Calculated properties

lone Ti adatom on suspended monolayer graphene with a Stone-Wales defect | rev-vdW-DF2 on r²SCAN+rVV10 geometries (remark: not checked against measurements) | E_b for penetration through the sheet, from the landing site 3.24 eV
silicon, sulfur at a substitutional site paired with carbon at a substitutional site, charge +1, spin 1/2, about C3v symmetry, nucleus: Si with 4 Si at 2.35 to 2.36 Å, 5.53 Å from the atom with the most spin, mean of 3 alike | PBEsol on HSE06 geometries (remark: sensitive to the k-mesh; rough, as it's sensitive to the k-mesh; the isotropic part lacks core polarization) | isotropic HFCC of ²⁹Si -4.62 MHz | anisotropic HF interaction constant b for ²⁹Si (defined by A∥ = a + 2b) -1.26 MHz
a-InGaZnO4 at a low density of 5.53 g/cm³, O atom (bonded to 1 In, 2 Ga and 1 Zn; 3.40 Å from the defect) at an O vacancy (charge +2; the missing O was bonded to 2 In, 1 Ga and 1 Zn; nearest metals Ga at 2.2 Å, In at 2.3 Å, In at 2.6 Å, Zn at 3.7 Å and Zn at 3.7 Å) | DFT-r2SCAN (remark: not checked against measurements; a learned potential made the glass; includes a lasting rearrangement of the glass; without the cell's charged background, about 0.2 eV higher per unit of positive charge; with the core hole its sign may differ) | initial-state O 1s core-level binding energy shift relative to the O average in the defect-free film 0.44 eV | initial-state oxygen 1s core-electron binding energy minus that of the same atom without the defect 0.26 eV
low-cristobalite SiO2(101) with single (non-geminal) silanols at an areal density of 4.9 nm⁻², ordered monolayer of the aminosilane C15H35NOSi (O-H* + R-SiMe2(NMe2) → O-SiMe2R* + HNMe2, R = 11-hydroxyundecyl), coverage 2.45 molecules nm⁻², 2 per surface cell | BEEF-vdW on rev-vdW-DF2 geometries (remark: not checked against measurements) | per-molecule reaction energy ΔE_r (from the uncoated surface and gaseous reactant, ΔE_r < 0 favorable) -1.46 eV
(10-10)-cut slab of B4 (wurtzite, P63mc) ZnO with 6 cationic layers and vacuum on both sides, pristine surface, (2×1) cell | r²SCAN+rVV10 (remark: not checked against measurements) | mean effective coordination number CN_eff for cation plane 1 from the top surface and its counterpart from the bottom surface 3.4 | mean effective coordination number CN_eff for cation plane 2 from the top surface and its counterpart from the bottom surface 4.0 | mean effective coordination number CN_eff for cation plane 3 from the top surface and its counterpart from the bottom surface 4.0
the reaction Ti(CH3CH(CH3)O)(NH3)* → Ti(NH3)* + CH3CH(CH3)O* on N/Ti-terminated TiN(100) | r²SCAN+rVV10//rev-vdW-DF2 (remark: this method puts whole depositions too far uphill) | energy change of the surface reaction, each species adsorbed on its own 1.41 eV
native copper oxide modeled as Cu2O(100) with 5.6 bridging OH nm⁻², reaction O-H* + butanal → O-(butanal·H)*, A = 1.43 nm² per cell | r²SCAN+rVV10 | H–O separation at the saddle point for the bond that forms 1.27 Å | C–O separation at the saddle point for the bond that forms 1.74 Å | d_TS(O–H) of the bond cleaved in the reaction 1.20 Å | lower bound on the imaginary frequency along the reaction coordinate at the transition state 1580 cm-1
gaseous InClBr2, name: dibromochloroindium | binary-encounter-Bethe (BEB) theory on Hartree-Fock orbitals with an ωB97M-V threshold (remark: not checked against measurements) | electron-impact ionization rate constant (Maxwellian EEDF, T_e = 2 eV) 2.9e-16 m³/s | electron-impact ionization rate constant (Maxwellian EEDF, T_e = 3 eV) 2.8e-15 m³/s | electron-impact ionization rate constant (Maxwellian EEDF, T_e = 5 eV) 2e-14 m³/s | electron-impact ionization rate constant (Maxwellian EEDF, T_e = 10 eV) 1e-13 m³/s
the gas-phase reaction Y(iBu)3 → Y(iBu)2 + iBu | a collision-limit estimate on ωB97M-V//PBE0-D3(BJ) (remark: not checked against measurements) | maximum possible log10 k∞ at 200 °C, k∞ in s⁻¹ -12.1 | maximum possible log10 k∞ at 300 °C, k∞ in s⁻¹ -6.3 | maximum possible log10 k∞ at 400 °C, k∞ in s⁻¹ -2.3
alpha-Al2O3 in R-3c, vacancy of Al, charge +2, spin 3/2, about C1 symmetry, nucleus: O with 4 Al at 1.86 to 2.06 Å, 2.29 Å from the atom with the most spin | r²SCAN on HSE06 geometries (remark: a lower, rearranged state exists; the state is in doubt; in a test radical the isotropic part was over 25% off the all-electron value) | a_iso(¹⁷O) -12.9 MHz | ¹⁷O axial hyperfine parameter b with A∥ = a + 2b -8.82 MHz
gaseous NbCl4(NHtBu) | PBE0-D3(BJ) | min. d(Nb-Cl) (central atom–ligand) 2.299 Å | longest niobium-chlorine distance from centre to ligand 2.342 Å | Nb-N internuclear separation (center-ligand) 1.893 Å | intrinsic atomic orbital charge on the central Nb 1.35 e | QTAIM charge on the central Nb 2.46 e
HCOO(ads) on Rh(111) | rev-vdW-DF2 | adsorbate net charge from Bader charge analysis -0.52 e | work function change upon adsorption at one adsorbate per 1.01 nm² -0.29 eV | upper end of the adsorbate's harmonic vibrational spectrum 2947 cm-1